{"compound": "trigonal Ge3S2Se2Te2", "space_group": "P3m1, trigonal", "system": "using the Hf3S2Se2Te2 cell parameters", "method": "DFT-LDA", "mean density of states in a window of roughly ±0.2 eV centred on EF [states/eV per atom]": 0.478}
{"compound": "MoSi2-type Au2Al", "space_group": "I4/mmm", "method": "mBEEF", "mean density of states in a window of roughly ±0.2 eV centred on EF [states/eV per atom]": 0.231, "average electron speed at the Fermi level [10⁵ m/s]": 11.91}
{"compound": "tetragonal YIr2Sn", "space_group": "I4/mmm, tetragonal", "method": "hybrid DFT (HSE06)", "mean density of states in a window of roughly ±0.2 eV centred on EF [states/eV per atom]": 0.182, "average electron speed at the Fermi level [10⁵ m/s]": 10.72, "shear modulus (VRH average) [GPa]": 84.99, "VRH-averaged elastic modulus E [GPa]": 219.9, "single-crystal elastic constant C11 [GPa]": 259.8, "single-crystal elastic constant C12 [GPa]": 143.5}
{"compound": "cubic Sc4PSe3", "space_group": "Pm-3m, cubic", "system": "under biaxial strain of -2% in the (111) plane", "method": "DFT-LDA", "remark": "doubtful", "mean density of states in a window of roughly ±0.2 eV centred on EF [states/eV per atom]": 0.435}
{"compound": "CaScNi2As2", "space_group": "P-3m1", "system": "on the lattice of CaYNi2As2", "method": "MS1", "mean density of states in a window of roughly ±0.2 eV centred on EF [states/eV per atom]": 0.517}
{"compound": "tetragonal Zr2Nb", "space_group": "I4/mmm, tetragonal", "system": "using the Ta2Nb cell parameters", "method": "DFT (PBEsol)", "mean density of states in a window of roughly ±0.2 eV centred on EF [states/eV per atom]": 1.464, "average electron speed at the Fermi level [10⁵ m/s]": 4.150, "direction-averaged Drude plasma frequency [eV]": 7.169, "ħω_p,ab [eV]": 7.621, "Drude plasma energy ħω_p along the c axis [eV]": 6.168, "bulk resistivity × MFP, directional mean [10⁻¹⁶ Ω m²]": 4.842}
{"compound": "rhombohedral Sc4Cu3", "space_group": "R-3m, rhombohedral", "system": "using the Sc4Ir3 cell parameters", "method": "BEEF-vdW", "mean density of states in a window of roughly ±0.2 eV centred on EF [states/eV per atom]": 1.032}
{"compound": "trigonal La3In2Ga", "space_group": "P-3m1, trigonal", "method": "DFT (PBEsol)", "mean density of states in a window of roughly ±0.2 eV centred on EF [states/eV per atom]": 0.626, "shear modulus (VRH average) [GPa]": 23.47, "VRH-averaged elastic modulus E [GPa]": 61.70, "single-crystal elastic constant C11 [GPa]": 97.79, "single-crystal elastic constant C12 [GPa]": 39.64, "single-crystal elastic constant C13 [GPa]": 27.95}